Within r²SCAN+rVV10, SiO₂ (I4̄m2, No. 119) is found to have a lowest optical phonon frequency at Γ of -17 cm⁻¹ and a highest zone-centre phonon wavenumber with the longitudinal-optical (LO) correction of 1247 cm⁻¹.
BaSrTh₂N₄ (P6̄m2, No. 187) was studied in r²SCAN+rVV10, where its lowest optical phonon frequency at Γ equals 43 cm⁻¹, its highest zone-centre phonon wavenumber with the longitudinal-optical (LO) correction equals 508 cm⁻¹ and its mean polar phonon frequency equals 194 cm⁻¹.
LiCaAlF6 (P-31c) was studied in r²SCAN+rVV10, where its lowest optical phonon frequency at Γ equals 104 cm⁻¹ and its highest zone-centre phonon wavenumber with the longitudinal-optical (LO) correction equals 722 cm⁻¹.
NbVS₄Br₄ (C2, No. 5) was studied in r²SCAN+rVV10, where its lowest optical phonon frequency at Γ equals 71 cm⁻¹ and its highest zone-centre phonon wavenumber with the longitudinal-optical (LO) correction equals 606 cm⁻¹.
Within r²SCAN+rVV10, CsLaCdTe₃ (Cmcm, No. 63) is found to have a lowest optical phonon frequency at Γ of 23 cm⁻¹ and a highest zone-centre phonon wavenumber with the longitudinal-optical (LO) correction of 167 cm⁻¹.
Within r²SCAN+rVV10, LuBi₂O₄Br (P4/mmm, No. 123) is found to have a lowest optical phonon frequency at Γ of 60 cm⁻¹, a highest zone-centre phonon wavenumber with the longitudinal-optical (LO) correction of 559 cm⁻¹ and a mean polar phonon frequency of 116 cm⁻¹.
BPS₄ (I222, No. 23) was studied in r²SCAN+D4, where its lowest optical phonon frequency at Γ equals 79 cm⁻¹ and its highest zone-centre phonon wavenumber with the longitudinal-optical (LO) correction equals 750 cm⁻¹.
Within r²SCAN+rVV10, GaS (C2/m, No. 12) is found to have a lowest optical phonon frequency at Γ of 112 cm⁻¹ and a highest zone-centre phonon wavenumber with the longitudinal-optical (LO) correction of 366 cm⁻¹.
Cs₂Te₃ (Cmc2₁, No. 36) was studied in r²SCAN+rVV10, where its lowest optical phonon frequency at Γ equals 27 cm⁻¹ and its highest zone-centre phonon wavenumber with the longitudinal-optical (LO) correction equals 167 cm⁻¹.
La2CI2 (R-3m) was studied in r²SCAN+D4, where its lowest optical phonon frequency at Γ equals -124 cm⁻¹ and its highest zone-centre phonon wavenumber with the longitudinal-optical (LO) correction equals 451 cm⁻¹.
RaGa2Te4 (I422) was studied in r²SCAN+rVV10, where its lowest optical phonon frequency at Γ equals 21 cm⁻¹ and its highest zone-centre phonon wavenumber with the longitudinal-optical (LO) correction equals 234 cm⁻¹.
MgPdSn (F-43m) was studied in r²SCAN, where its lowest optical phonon frequency at Γ equals 152 cm⁻¹ and its highest Γ-point phonon frequency without LO–TO splitting equals 226 cm⁻¹.
Within r²SCAN+D4, BiThO₃(IO₃) (Pca2₁, No. 29) is found to have a lowest optical phonon frequency at Γ of 40 cm⁻¹, a highest zone-centre phonon wavenumber with the longitudinal-optical (LO) correction of 782 cm⁻¹ and a minimum eigenvalue of the static dielectric tensor of 18.45.
RbLi₆Te (P4/mmm, No. 123) was studied in GGA-PBEsol, where its lowest optical phonon frequency at Γ equals 41 cm⁻¹, its highest Γ-point phonon frequency without LO–TO splitting equals 306 cm⁻¹ and its vibrational frequency of rubidium moving in phase with its own copies equals 55 cm⁻¹.
Within r²SCAN+rVV10, GaI (Cmcm, No. 63) is found to have a lowest optical phonon frequency at Γ of 14 cm⁻¹ and a highest zone-centre phonon wavenumber with the longitudinal-optical (LO) correction of 130 cm⁻¹.
Within r²SCAN+rVV10, NaAlGeO4 (P63) is found to have a lowest optical phonon frequency at Γ of -56 cm⁻¹ and a highest zone-centre phonon wavenumber with the longitudinal-optical (LO) correction of 1024 cm⁻¹.